{"formula": "trigonal AuAg2In", "sg": "P-3m1, #164", "case": "(11-20) face, 9.1 Å slab", "xc": "DFT (r2SCAN)", "γ_surf [J/m^2]": 0.6}
{"formula": "Y6C2NTe3", "sg": "C2/m", "case": "(010) surface, 11.3 Å film", "xc": "r2SCAN+SOC", "remark": "doubtful: it includes the strain energy of another functional's geometry", "γ_surf [J/m^2]": 1.2}
{"formula": "tetragonal Sn4SbAs2", "sg": "I-42m, #121", "case": "(1 0 1) face, 15.7 Å slab", "xc": "r2SCAN+D3(BJ)", "γ_surf [J/m^2]": 0.5}
{"formula": "cubic Li2PtAl", "sg": "F-43m, #216", "case": "(1 1 0) face, 8.5 Å slab", "xc": "HSE12s", "remark": "doubtful: it includes the strain energy of another functional's geometry", "γ_surf [J/m^2]": 1.1}
{"formula": "tetragonal Ni5Cu4", "sg": "I4/mmm, #139", "case": "(0 0 1) face, 3.5 Å slab", "xc": "MACE-MPA-0 (machine-learned potential)", "γ_surf [J/m^2]": 1.8}
{"formula": "tetragonal Ti5MnRh4", "sg": "P4/mmm, #123", "case": "(1 1 0) face, 4.2 Å slab", "xc": "hybrid DFT (HSE06)", "remark": "doubtful: it includes the strain energy of another functional's geometry", "γ_surf [J/m^2]": 2.2}
{"formula": "orthorhombic SrIrIn2", "sg": "Cmcm, #63", "case": "(0 0 1) face, 4.0 Å slab", "xc": "r2SCAN+SOC", "remark": "doubtful: it includes the strain energy of another functional's geometry", "γ_surf [J/m^2]": 0.9}
{"formula": "trigonal La2Pd6Zn", "sg": "P-3m1, #164", "case": "(0001) face, 11.7 Å slab", "xc": "BEEF-vdW", "remark": "doubtful: it includes the strain energy of another functional's geometry", "γ_surf [J/m^2]": 0.9}
{"formula": "hexagonal Ti2Ta", "sg": "P6/mmm, #191", "case": "(10-11) face, 6.8 Å slab", "xc": "r2SCAN+SOC", "remark": "doubtful: it includes the strain energy of another functional's geometry", "γ_surf [J/m^2]": 2.3}
{"formula": "orthorhombic La3Mn2N5", "sg": "Immm, #71", "case": "(1 0 0) face, 5.4 Å slab", "xc": "DFT (r2SCAN)", "remark": "not the ground state; doubtful: the cell's symmetry or starting geometry may have kept it from a lower structure", "γ_surf [J/m^2]": 1.7}
{"formula": "orthorhombic CoGa2Al6", "sg": "Immm, #71", "case": "(0 0 1) face, 18.7 Å slab", "xc": "MACE-MPA-0 (machine-learned potential)", "γ_surf [J/m^2]": 0.8}
{"formula": "Y6P5As", "sg": "C2/m", "case": "(010) surface, 17.9 Å film", "xc": "HSEsol", "remark": "doubtful: it includes the strain energy of another functional's geometry", "γ_surf [J/m^2]": 1.7}